DFT results

Task: estimate the PBEsol ΔSCF on r²SCAN+rVV10 geometries result for a surface Ga atom (bonded to 5 O; 1.7 Å below the adsorbate-free surface's top heavy atom) beside the adsorbed product of the step TiCl4 → TiCl3* + Cl* on adsorbate-free β-Ga2O3(010) (coverage 0.73 per nm²) (remark: its lab check passed, but had no case like this; the surface is metastable, as it has a lower form; its calibration, in a metal, may not carry over; the product may have lower forms).
Answer: Ga 2p3/2 core ionization energy (relative to the vacuum level of the surface with no adsorbate, calibrated using one experimental peak) 1123.61 eV